Compound  Space group  Case  Theory  Remark  Result
CrFe2I6  C2/m  -  rVV10  -  N(E) within ~0.2 eV of E_F 0.453 states/eV per atom; spin polarization near the Fermi level 5.34 %; largest on-site spin moment 3.210 μB
Ga2B2N3Sb  R3m, No. 160  -  r²SCAN  -  N(E) within ~0.2 eV of E_F 0.146 states/eV per atom
Nb5Pt  Cmmm, No. 65  -  WC  -  N(E) within ~0.2 eV of E_F 0.790 states/eV per atom
Cu2AuIn  P4/mmm, No. 123  -  HSE06  -  N(E) within ~0.2 eV of E_F 0.218 states/eV per atom; Fermi-surface average of v_F 13.18 10⁵ m/s
TaMo5  P2/m, No. 10  +1% uniaxial strain along [100]  GGA-PBEsol  doubtful: it relaxed to a cell whose proportions differ from the given one's by over 8%  N(E) within ~0.2 eV of E_F 0.503 states/eV per atom; E_strain 1.466 meV per atom; σ (uniaxial, tension positive) 2.845 GPa
Mg6RhAg  I4/mmm  -  r²SCAN  -  N(E) within ~0.2 eV of E_F 0.323 states/eV per atom
LaYPdCu  Amm2, No. 38  -  r²SCAN  -  N(E) within ~0.2 eV of E_F 0.743 states/eV per atom; Fermi-surface average of v_F 3.950 10⁵ m/s; isotropically averaged Drude plasma energy 3.850 eV; direction-averaged ρλ 15.16 10⁻¹⁶ Ω m²
FePt2Sb  I4/mmm  -  GGA-PBEsol  -  N(E) within ~0.2 eV of E_F 0.823 states/eV per atom; Fermi-surface average of v_F 2.824 10⁵ m/s; spin polarization near the Fermi level -53.96 %; Hill shear modulus 49.69 GPa; Hill Young's modulus E_H 136.5 GPa; single-crystal elastic constant C11 229.3 GPa
MgPtIn  I4mm  -  HSE06  -  N(E) within ~0.2 eV of E_F 0.255 states/eV per atom; Fermi-surface average of v_F 10.08 10⁵ m/s
Ti2Si  P-62m  -  WC  -  N(E) within ~0.2 eV of E_F 0.582 states/eV per atom
Rh2CuAl3  P4/mmm  -  GGA-PBEsol  -  N(E) within ~0.2 eV of E_F 0.232 states/eV per atom; Hill shear modulus 95.45 GPa; Hill Young's modulus E_H 243.5 GPa; single-crystal elastic constant C11 291.5 GPa; single-crystal elastic constant C12 128.1 GPa; single-crystal elastic constant C13 135.2 GPa
Ti3SnC  Pm-3m, No. 221  -  HSE06  -  N(E) within ~0.2 eV of E_F 0.601 states/eV per atom; single-crystal elastic constant C11 117.7 GPa; single-crystal elastic constant C12 191.9 GPa; single-crystal elastic constant C44 4.36 GPa
Zn2SeTe  R-3m, No. 166  -  r²SCAN  -  N(E) within ~0.2 eV of E_F 0.267 states/eV per atom; Fermi-surface average of v_F 5.928 10⁵ m/s
GeMoTe3  R-3, No. 148  -  rVV10  -  N(E) within ~0.2 eV of E_F 0.376 states/eV per atom; spin polarization near the Fermi level 33.88 %; largest on-site spin moment 2.189 μB
V2SSe2Te  P3m1  -  rVV10  -  N(E) within ~0.2 eV of E_F 0.609 states/eV per atom; spin polarization near the Fermi level 47.76 %; Hill shear modulus 18.97 GPa; Hill Young's modulus E_H 48.85 GPa; single-crystal elastic constant C11 91.83 GPa; single-crystal elastic constant C12 33.53 GPa
Ge2Si3  P63/mmc, No. 194  -  AM05  -  N(E) within ~0.2 eV of E_F 0.350 states/eV per atom
CaRhSi  P4/nmm  -  BLYP  -  N(E) within ~0.2 eV of E_F 0.558 states/eV per atom
H-phase Ti2AlN  -  +3.38% shear strain between [0001] and [11-20]  optB88-vdW  -  N(E) within ~0.2 eV of E_F 0.478 states/eV per atom; E_strain 5.952 meV per atom; stress in shear 4.271 GPa
NbTiC2  Pmmn, No. 59  on the lattice of ZrTiC2  r2SCAN+SOC  -  N(E) within ~0.2 eV of E_F 0.331 states/eV per atom
ZrWTi2Si4  Pm, No. 6  -  r2SCAN+SOC  -  N(E) within ~0.2 eV of E_F 0.514 states/eV per atom
hexagonal NbB2  -  +2.4% shear strain between [11-20] and [0001]  WC  -  N(E) within ~0.2 eV of E_F 0.344 states/eV per atom; Fermi-surface average of v_F 8.126 10⁵ m/s
AuPd2  I4/mmm, No. 139  -  GGA-PBEsol  -  N(E) within ~0.2 eV of E_F 1.366 states/eV per atom; Fermi-surface average of v_F 2.993 10⁵ m/s; Hill shear modulus 46.55 GPa; Hill Young's modulus E_H 129.3 GPa; single-crystal elastic constant C11 277.3 GPa; single-crystal elastic constant C12 130.0 GPa
PtPdNi2Si2  P4mm, No. 99  -0.8% uniaxial strain along [001]  OFR2  -  N(E) within ~0.2 eV of E_F 0.149 states/eV per atom; E_strain 0.624 meV per atom; σ (uniaxial, tension positive) -2.160 GPa
Ti4W5  P-3m1, No. 164  -  HSE06  -  N(E) within ~0.2 eV of E_F 0.892 states/eV per atom
ZrRuNiGa  F-43m, No. 216  -  optB88-vdW  -  N(E) within ~0.2 eV of E_F 0.730 states/eV per atom; Fermi-surface average of v_F 3.477 10⁵ m/s
TiNbRu4Al2  P4/mmm, No. 123  -  GAM  -  N(E) within ~0.2 eV of E_F 0.708 states/eV per atom
Au4Al3  I4/mmm  -  vdW-DF-cx  -  N(E) within ~0.2 eV of E_F 0.169 states/eV per atom
IrRhAgGa  F-43m, No. 216  on the lattice of IrRhZnGa  MN12-L  -  N(E) within ~0.2 eV of E_F 0.793 states/eV per atom; Fermi-surface average of v_F 4.447 10⁵ m/s
Ru7Al2  P-3m1, No. 164  -  OFR2  -  N(E) within ~0.2 eV of E_F 0.921 states/eV per atom; spin polarization near the Fermi level -12.24 %; largest on-site spin moment 1.208 μB
HfInSeS  R3m, No. 160  -  HSE06  -  N(E) within ~0.2 eV of E_F 0.380 states/eV per atom; Fermi-surface average of v_F 5.669 10⁵ m/s
Fe2Co  I4/mmm, No. 139  at 4 GPa  r²SCAN  -  N(E) within ~0.2 eV of E_F 0.359 states/eV per atom; Fermi-surface average of v_F 5.924 10⁵ m/s; spin polarization near the Fermi level -22.16 %; largest on-site spin moment 2.915 μB
Sc2SnSb  R-3m, No. 166  -  r2SCAN+rVV10  -  N(E) within ~0.2 eV of E_F 0.414 states/eV per atom; Fermi-surface average of v_F 5.743 10⁵ m/s